Computed values

DFT (LDA) run on calcium lead sulfide CaPb4S5 [Immm] (remark: without LO-TO splitting) finished: highest optical phonon frequency at Γ = 255 cm⁻¹
DFT (r2SCAN) run on Zn2GaPN4 [I-4] (remark: without LO-TO splitting) finished: highest optical phonon frequency at Γ = 884 cm⁻¹
DFT (r2SCAN) run on Ca-La-Ga compound Ca2LaGa6 [P6/mmm] (remark: without LO-TO splitting) finished: highest optical phonon frequency at Γ = 255 cm⁻¹
PET-OMAD-S (machine-learned potential) run on calcium rhodium gallium germanide Ca3RhGa3Ge2 [P-62m] (remark: without LO-TO splitting) finished: highest optical phonon frequency at Γ = 248 cm⁻¹
MACE-MPA-0 (machine-learned potential) run on Ni-Cu-Al compound NiCuAl [I4mm] (remark: without LO-TO splitting) finished: highest optical phonon frequency at Γ = 291 cm⁻¹
PET-MAD-S 1.6 (machine-learned potential) run on Ba-Au-Ga compound BaAuGa2 [Cmcm] (remark: without LO-TO splitting) finished: highest optical phonon frequency at Γ = 177 cm⁻¹
DFT (PBEsol) run on In2Ga2AlAs5 [I-4m2] (remark: without LO-TO splitting) finished: highest optical phonon frequency at Γ = 358 cm⁻¹
PET-MAD-S 1.6 (machine-learned potential) run on Ti3Ga2N [P4132] (remark: without LO-TO splitting) finished: highest optical phonon frequency at Γ = 531 cm⁻¹
PET-OMAD-S (machine-learned potential) run on calcium gold germanide Ca5Au4Ge [P4/mmm] (remark: without LO-TO splitting) finished: highest optical phonon frequency at Γ = 206 cm⁻¹
SevenNet-0+D3(BJ) (machine-learned potential) run on cesium rubidium osmium oxide CsRbOsO4 [I-4] (remark: doubtful: it relaxed to a cell whose proportions differ from the given one's by over 8%; without LO-TO splitting) finished: highest optical phonon frequency at Γ = 811 cm⁻¹
DFT (PBEsol) run on beryllium zinc telluride BeZnTe2 [Pna21] (remark: without LO-TO splitting) finished: highest optical phonon frequency at Γ = 469 cm⁻¹
PET-OMAD-S (machine-learned potential) run on silver gold selenide Ag3AuSe2 [R32] (remark: without LO-TO splitting) finished: highest optical phonon frequency at Γ = 199 cm⁻¹
SevenNet-l3i5+D3(BJ) (machine-learned potential) run on BeSiSb2 [I-42d] (remark: without LO-TO splitting) finished: highest optical phonon frequency at Γ = 491 cm⁻¹
MACE-MPA-0 (machine-learned potential) run on La-Y-In-Ga compound LaYInGa [F-43m] (remark: without LO-TO splitting) finished: highest optical phonon frequency at Γ = 124 cm⁻¹
DFT (PBEsol) run on hafnium aluminum boride Hf2AlB6 [P6/mmm] (remark: without LO-TO splitting) finished: highest optical phonon frequency at Γ = 892 cm⁻¹
rVV10 run on HfPtS3Se [Pm] (remark: without LO-TO splitting) finished: highest optical phonon frequency at Γ = 356 cm⁻¹
PET-OMat-S (machine-learned potential) run on Ni-In-Sn compound Ni4InSn6 [I-42m] (remark: without LO-TO splitting) finished: highest optical phonon frequency at Γ = 215 cm⁻¹
DFT (PBEsol) run on Nb2Ru [P-3m1] (remark: without LO-TO splitting) finished: highest optical phonon frequency at Γ = 249 cm⁻¹
MACE-MPA-0 (machine-learned potential) run on lanthanum copper phosphide LaCu3P2 [C2/m] (remark: without LO-TO splitting) finished: highest optical phonon frequency at Γ = 310 cm⁻¹
DFT (LDA) run on cesium nickel hydride Cs2NiH4 [I4/mmm] (remark: without LO-TO splitting) finished: highest optical phonon frequency at Γ = 1913 cm⁻¹
SevenNet-l3i5 (machine-learned potential) run on Sr-La-Ag-In compound SrLaAgIn [F-43m] (remark: without LO-TO splitting) finished: highest optical phonon frequency at Γ = 103 cm⁻¹
PET-OMAD-S (machine-learned potential) run on ScPd7Ga2 [I4/mmm] (remark: without LO-TO splitting) finished: highest optical phonon frequency at Γ = 244 cm⁻¹
DFT (PBEsol) run on Pb4SnSeTe4 [I4mm] (remark: without LO-TO splitting) finished: highest optical phonon frequency at Γ = 120 cm⁻¹
SevenNet-0 (machine-learned potential) run on Sc-Ag-Ga compound ScAgGa [Immm] (remark: without LO-TO splitting) finished: highest optical phonon frequency at Γ = 223 cm⁻¹
DFT (PBEsol) run on Y-Ir-Bi compound YIrBi [P-62m] (remark: without LO-TO splitting) finished: highest optical phonon frequency at Γ = 170 cm⁻¹
DFT (PBEsol) run on V-Rh compound V4Rh [C2/m] (remark: without LO-TO splitting) finished: highest optical phonon frequency at Γ = 301 cm⁻¹
PET-OMat-S (machine-learned potential) run on calcium manganese nitride Ca2MnN3 [P-1] (remark: without LO-TO splitting) finished: highest optical phonon frequency at Γ = 815 cm⁻¹
MEAM (force field) run on Ti5Ni7 [P-3m1] (remark: without LO-TO splitting) finished: highest optical phonon frequency at Γ = 379 cm⁻¹
EAM (force field) run on Mg-Pd-Ag compound MgPd6Ag5 [Cmmm] (remark: doubtful: it relaxed to a cell whose proportions differ from the given one's by over 8%; without LO-TO splitting) finished: highest optical phonon frequency at Γ = 321 cm⁻¹
MACE-MPA-0 (machine-learned potential) run on Sc-Co-Al compound Sc2CoAl3 [P63/mmc] (remark: without LO-TO splitting) finished: highest optical phonon frequency at Γ = 427 cm⁻¹
PET-OMAD-S+D3(BJ) (machine-learned potential) run on Ga3TeSeS [Cm] (remark: without LO-TO splitting) finished: highest optical phonon frequency at Γ = 339 cm⁻¹
DFT (PBEsol) run on Mg-La-Pt compound MgLaPt [P4/nmm] (remark: without LO-TO splitting) finished: highest optical phonon frequency at Γ = 293 cm⁻¹